Crystal & Space group & Case & Method & Remark & Result \\
\hline
chalcopyrite magnesium silicon diphosphide & - & -1.6% [001] uniaxial strain & MACE-MPA-0 (machine-learned potential) & - & energy relative to the unstrained structure 0.592 meV/atom; stress along the uniaxial loading direction (positive for tension) -0.540 GPa \\
Zn3V2O8 & Cmce & +1.6% biaxial strain in the (100) plane & GGA-PBE & - & energy relative to the unstrained structure 3.361 meV/atom; mean in-plane stress (negative in compression) 3.114 GPa \\
orthorhombic ordered AlP$_{0.875}$As$_{0.125}$ & Pmm2, No. 25 & +2% strain along [010], no Poisson relaxation & GFN1-xTB (tight binding) & - & energy relative to the unstrained structure 3.066 meV/atom; stress along the uniaxial loading direction (positive for tension) 2.166 GPa \\
Cd2Zn2Se3Te & Cm & -1.5% biaxial strain in the (001) plane & SevenNet-0 (machine-learned potential) & - & energy relative to the unstrained structure 2.178 meV/atom; mean in-plane stress (negative in compression) -0.832 GPa \\
rhombohedral B$_{5}$N$_{4}$P & R3m, No. 160 & -1.5% isotropic strain within the (0001) plane & PET-MAD-S 1.6 (machine-learned potential) & - & energy relative to the unstrained structure 6.651 meV/atom; mean in-plane stress (negative in compression) -10.55 GPa \\
KCr3O8 & C2/m & +2% uniaxial strain along [001], other dimensions held & CHGNet 0.3.0 (machine-learned potential) & - & energy relative to the unstrained structure 0.613 meV/atom; stress along the uniaxial loading direction (positive for tension) 0.577 GPa \\
L12 trinickel aluminide & - & +1.6% [001] uniaxial strain & MACE-MPA-0 (machine-learned potential) & - & energy relative to the unstrained structure 0.847 meV/atom; stress along the uniaxial loading direction (positive for tension) 1.601 GPa \\
trigonal Ga$_{2}$AlN$_{3}$ & P3m1, No. 156 & +2.4% strain along [0001], no Poisson relaxation & SevenNet-0 (machine-learned potential) & - & energy relative to the unstrained structure 7.255 meV/atom; stress along the uniaxial loading direction (positive for tension) 8.390 GPa \\
rhombohedral Hf$_{2}$Ti$_{2}$C$_{3}$N & R-3m, No. 166 & +2% isotropic strain within the (0001) plane & PET-OMat-S (machine-learned potential) & - & energy relative to the unstrained structure 13.90 meV/atom; mean in-plane stress (negative in compression) 9.692 GPa \\
211 MAX phase Nb$_{2}$AlC & - & -1.5% isotropic strain within the (0001) plane & PET-OMat-S (machine-learned potential) & - & energy relative to the unstrained structure 4.999 meV/atom; mean in-plane stress (negative in compression) -3.801 GPa \\
orthorhombic ordered Mg$_{0.75}$Hg$_{0.25}$O & Cmmm, No. 65 & (100) in-plane biaxial strain of -2.25%, no out-of-plane cell relaxation & SCAN & - & energy relative to the unstrained structure 13.91 meV/atom; mean in-plane stress (negative in compression) -9.206 GPa \\
double perovskite La$_{2}$CrFeO$_{6}$ & R-3, No. 148 & -3% [1-100] uniaxial strain & MACE-MPA-0+D3(BJ) (machine-learned potential) & - & energy relative to the unstrained structure 0.950 meV/atom; stress along the uniaxial loading direction (positive for tension) -2.222 GPa \\
trigonal ordered Mg$_{0.5}$Zn$_{0.5}$O & P3m1, No. 156 & +2% isotropic strain within the (0001) plane & PBE+D3 & - & energy relative to the unstrained structure 5.119 meV/atom; mean in-plane stress (negative in compression) 3.513 GPa \\
monoclinic Fe$_{4}$Co$_{2}$PtNi & C2/m, No. 12 & +1% isotropic strain within the (001) plane & PET-OMat-S (machine-learned potential) & - & energy relative to the unstrained structure 2.439 meV/atom; mean in-plane stress (negative in compression) 3.130 GPa \\
In2AlN3 & Cmc21 & -1% uniaxial strain along [010] & GGA-PBEsol & - & energy relative to the unstrained structure 0.919 meV/atom; stress along the uniaxial loading direction (positive for tension) -1.944 GPa \\
tetragonal bismuth vanadium tetraoxide & P4/nbm, No. 125 & +2% isotropic strain within the (001) plane & GGA-PBEsol & - & energy relative to the unstrained structure 4.939 meV/atom; mean in-plane stress (negative in compression) 3.133 GPa \\
La2LuAlO6 & C2/m & +0.8% uniaxial strain along [001] & MACE-MPA-0+D3(BJ) (machine-learned potential) & - & energy relative to the unstrained structure 0.666 meV/atom; stress along the uniaxial loading direction (positive for tension) 2.124 GPa \\
tetragonal ordered Zn$_{0.5}$Cd$_{0.5}$Te & P-4m2, No. 115 & +2.4% isotropic strain within the (001) plane & PBEsol+D3(BJ)+U & - & energy relative to the unstrained structure 5.142 meV/atom; mean in-plane stress (negative in compression) 1.125 GPa \\
Au$_2$Cs$_2$Br$_3$Cl$_3$ & No. 42 & -3.6% biaxial strain in the (100) plane, other dimensions held & PET-OMAD-S (machine-learned potential) & doubtful: this method may have relaxed the cell to another structure than the given one & energy relative to the unstrained structure 3.622 meV/atom; mean in-plane stress (negative in compression) -1.591 GPa \\
orthorhombic ordered Zr$_{0.5}$Ti$_{0.5}$Si$_{2}$ & F222, No. 22 & +2% [001] uniaxial strain & PET-MAD-S 1.6 (machine-learned potential) & - & energy relative to the unstrained structure 4.719 meV/atom; stress along the uniaxial loading direction (positive for tension) 4.834 GPa \\
PbSiS3 & R3c & under uniaxial strain of -1% in the [0001] direction & PET-OMat-S (machine-learned potential) & - & energy relative to the unstrained structure 0.229 meV/atom; stress along the uniaxial loading direction (positive for tension) -0.202 GPa \\
TiO2-II & Pbcn & -1% uniaxial strain along [001] & MACE-MPA-0 (machine-learned potential) & - & energy relative to the unstrained structure 0.787 meV/atom; stress along the uniaxial loading direction (positive for tension) -2.386 GPa \\
InTe & P63/mmc & -0.75% uniaxial strain along [11-20] & r2SCAN+rVV10 & - & energy relative to the unstrained structure 0.314 meV/atom; stress along the uniaxial loading direction (positive for tension) -0.377 GPa \\
orthorhombic ordered Hf$_{0.6}$Zr$_{0.2}$Ti$_{0.2}$N & Imm2, No. 44 & -1.5% isotropic strain within the (001) plane & SevenNet-l3i5 (machine-learned potential) & - & energy relative to the unstrained structure 7.435 meV/atom; mean in-plane stress (negative in compression) -7.001 GPa \\
cubic Zr$_{3}$SiO$_{8}$ & P-43m, No. 215 & +1.2% [110] uniaxial strain & rigid-ion Morse (force field) & - & energy relative to the unstrained structure 0.601 meV/atom; stress along the uniaxial loading direction (positive for tension) 1.436 GPa \\
rhombohedral Hf$_{7}$CN$_{6}$ & R-3m, No. 166 & +1% isotropic strain within the (0001) plane & PET-OMat-S (machine-learned potential) & - & energy relative to the unstrained structure 3.140 meV/atom; mean in-plane stress (negative in compression) 4.262 GPa \\
monoclinic ordered Cd$_{0.75}$Zn$_{0.25}$S & Cm, No. 8 & -2.4% [100] uniaxial strain & MACE-MPA-0 (machine-learned potential) & - & energy relative to the unstrained structure 2.263 meV/atom; stress along the uniaxial loading direction (positive for tension) -1.209 GPa \\
rhombohedral ordered In$_{1.5}$Ga$_{0.5}$O$_{3}$ & R32, No. 155 & +2.25% isotropic strain within the (10-10) plane & PET-OMat-S (machine-learned potential) & - & energy relative to the unstrained structure 9.176 meV/atom; mean in-plane stress (negative in compression) 5.099 GPa \\
monoclinic GaAlO$_{3}$ & Cm, No. 8 & -1.5% isotropic strain within the (100) plane & PET-OMat-S+D3(BJ) (machine-learned potential) & - & energy relative to the unstrained structure 4.052 meV/atom; mean in-plane stress (negative in compression) -4.330 GPa \\
zinc blende ZnS & F-43m, No. 216 & (110) in-plane biaxial strain of +1.5%, no out-of-plane cell relaxation & PBEsol+D3(BJ) & - & energy relative to the unstrained structure 5.188 meV/atom; mean in-plane stress (negative in compression) 2.629 GPa \\
geikielite (magnesium titanium trioxide) & - & +1% isotropic strain within the (0001) plane & PET-OMAD-S (machine-learned potential) & - & energy relative to the unstrained structure 2.477 meV/atom; mean in-plane stress (negative in compression) 3.862 GPa \\
corundum-type Mg4Ta2O9 & P-3c1 & -2.4% biaxial strain in the (11-20) plane & GGA-PBEsol & - & energy relative to the unstrained structure 12.19 meV/atom; mean in-plane stress (negative in compression) -7.530 GPa \\